Calculated properties

Within r²SCAN, sodium-doped CdTe (F-43m) with a dopant concentration of 4.5×10²⁰ atoms/cm³ (3.12% of the cadmium replaced) (periodic doping, neutral charge state, lattice vectors held at pristine r2SCAN+rVV10 values, SOC off) (remark: not checked against measurements) is found to have a number of free holes per dopant atom of 1. Within HSE06 on r²SCAN geometries, GaAlAs2 (P-4m2) with Be on 6.25% of the Ga sites (6.8×10²⁰ cm⁻³) (ordered alloy, periodic array of neutral dopants, at the undoped r2SCAN lattice, no spin-orbit coupling) (remark: not checked against measurements) is found to have a number of free holes per dopant atom of 1 and a computed band gap Eg of the undoped host of 1.825 eV. Within TASK on r²SCAN+rVV10 geometries, Se-site-doped 2H-MoSe₂ (P63/mmc) with an atomic ratio P/(Se + P) of 1% (3.2×10²⁰ cm⁻³) (layered bulk crystal, periodic neutral dopants, pristine r2SCAN+rVV10 cell, no SOC) (remark: not checked against measurements) is found to have a number of free holes per dopant atom of 1. magnesium-doped AlP (F-43m) with a dopant concentration of 7.6×10²⁰ atoms/cm³ (3.12% of the aluminum replaced) (periodic dopants in charge state q = 0, undoped lattice parameters from r2SCAN, w/o SOC) was studied in LAK on r²SCAN geometries (remark: not checked against measurements), where its number of free holes per dopant atom equals 1. Within TASK on r²SCAN geometries, BP (F-43m) with Ge on 3.12% of the P sites (1.3×10²¹ cm⁻³) (periodic array of neutral dopants, at the undoped r2SCAN lattice, no spin-orbit coupling) (remark: not checked against measurements) is found to have a number of free holes per dopant atom of 1. Within LAK on r²SCAN geometries, nitrogen-doped ZnTe (F-43m) with a dopant concentration of 5.6×10²⁰ atoms/cm³ (3.12% of the tellurium replaced) (periodic doping, neutral charge state, lattice vectors held at pristine r2SCAN+rVV10 values, SOC off) (remark: not checked against measurements) is found to have a number of free holes per dopant atom of 1. Within r²SCAN, Cd-substituted AlSb (F-43m, Al-site dopant fraction 6.25%, dopant concentration 1.1×10²¹ cm⁻³) (periodic doping, neutral charge state, lattice vectors held at pristine r2SCAN+rVV10 values, SOC off) (remark: not checked against measurements) is found to have a number of free holes per dopant atom of 1. Zn-substituted GaSb (F-43m, Ga-site dopant fraction 6.25%, dopant concentration 1.1×10²¹ cm⁻³) (periodic doping, neutral charge state, lattice vectors held at pristine r2SCAN+rVV10 values, SOC off) was studied in HSE06 on r²SCAN geometries (remark: not checked against measurements), where its number of free holes per dopant atom equals 1 and its computed band gap Eg of the undoped host equals 0.838 eV. Within LAK on r²SCAN geometries, Si₃Ge:B (P-4m2, [B] = 1.9×10²⁰ cm⁻³, 0.521% of Si sites) (ordered alloy, periodic array of neutral dopants, site next to 4 Si, undoped r2SCAN lattice, site symmetry -42m, no SOC) (remark: not checked against measurements; another form is close in energy, and other methods may prefer it) is found to have a number of free holes per dopant atom of 1. carbon-doped InSb (F-43m) with a dopant concentration of 9.0×10²⁰ atoms/cm³ (6.25% of the antimony replaced) (periodic doping, neutral charge state, lattice vectors held at pristine r2SCAN+rVV10 values, SOC off) was studied in HSE06 on r²SCAN geometries (remark: not checked against measurements), where its number of free holes per dopant atom equals 1 and its computed band gap Eg of the undoped host equals 0.320 eV.